First-principles data

Compound & Space group & Case & Method & Remark & Substitution energy E$_{sub}$ [eV] \\
\hline
Ti2WMoSi4 & Pmm2 & Sc substituting for Ti (next to 4 Mo, 6 Si and 2 Ti), 1 in 8 & r²SCAN & doubtful: it includes the strain energy of another functional's geometry & 0.6 \\
wurtzite magnesia & - & Mg-site Fe, 1 in 18 & GGA-PBEsol & - & 4.1 \\
osmium diselenide (OsSe$_2$) & Pa$\bar{3}$, no. 205 & Se-site Bi, 1 in 16 & MACE-MPA-0 (machine-learned potential) & - & 1.7 \\
titanium mononitride (TiN) & I4/mmm, no. 139 & N-site F, under +0.75% of biaxial strain in the (001) plane, 1 in 16 & r²SCAN & - & -0.5 \\
ZrTiSi$_4$ & Amm2, no. 38 & Ti-site Mo, 1 in 5 & GGA-PBE & doubtful: it includes the strain energy of another functional's geometry & 1.5 \\
rocksalt calcium monoselenide & Fm$\bar{3}$m, no. 225 & Ca-site Pb, 1 in 16 & vdW-DF-cx & doubtful: it includes the strain energy of another functional's geometry & 3.3 \\
SrHfSb$_2$ & R$\bar{3}$m, no. 166 & Sb-site Ge, 1 in 14 & GGA-PBEsol & - & 0.7 \\
TaSiC2 & P3m1 & N substituting for C (site 1 of 6), 1 in 24 & GGA-PBE & - & -0.9 \\
In$_2$GaSb$_3$ & Cm, no. 8 & Sb-site As (next to 2 Ga and 2 In), 1 in 15 & r²SCAN & - & -0.1 \\
CrAsBr & P3m1, no. 156 & Br-site S, 1 in 9 & MACE-MPA-0 (machine-learned potential) & doubtful: it includes the strain energy of another functional's geometry & 0.5 \\
Hf$_3$TiN$_2$ & Cc, no. 9 & Ti-site Sn, 1 in 6 & GGA-PBE & - & 3.0 \\
W$_2$Se$_3$Te & P3m1, no. 156 & Te-site P, 1 in 4 & GGA-PBEsol & doubtful: it includes the strain energy of another functional's geometry & -0.1 \\
sodium bismuth fluoride & R3̄m & Zn_Bi, 1 in 4 & r²SCAN & - & 2.1 \\
C15 NaPt$_2$ & Fd$\bar{3}$m, no. 227 & Na-site Sr, 1 in 8 & revTPSS & doubtful: it includes the strain energy of another functional's geometry & -2.2 \\
InAlO$_3$ & P6$_3$/mmc, no. 194 & O-site P (4-fold site), 1 in 18 & GGA-PBEsol & - & 7.2 \\
montroydite (HgO) & Pnma & P substituting for O, 1 in 16 & MACE-MPA-0+D3(BJ) (machine-learned potential) & - & 1.9 \\
BiSb$_3$S$_2$Te$_4$ & Cm, no. 8 & S-site N (next to 3 Bi), 1 in 6 & LDA & doubtful: it includes the strain energy of another functional's geometry & 2.6 \\
SnCSi & P3m1, no. 156 & Sn-site Al (4-fold site), 1 in 8 & LDA & doubtful: it includes the strain energy of another functional's geometry & -1.4 \\
TaNb$_2$WRu$_2$ & P4mm, no. 99 & Ta-site vanadium, 1 in 4 & PET-OMAD-S (machine-learned potential) & - & 0.3 \\
Mg$_2$TiGeO$_6$ & R3, no. 146 & Mg-site Li (site 1 of 2), 1 in 8 & GGA-PBE & - & 3.6 \\
manganese monosulfide (MnS) & R$\bar{3}$m, no. 166 & S-site Se, 1 in 14 & SevenNet-l3i5 (machine-learned potential) & - & 0.4 \\
BaFe$_2$PAs & I4mm, no. 107 & Ba-site Sr, 1 in 5 & GGA-PBEsol & - & 0.2 \\
WTi$_3$C$_4$ & R$\bar{3}$m, no. 166 & Ti-site Hf (site 2 of 2), 1 in 12 & r²SCAN+SOC & - & 0.2 \\
Ga4TeSeS2 & P3m1 & Br substituting for Te, 1 in 4 & SevenNet-0+D3(BJ) (machine-learned potential) & - & -1.2 \\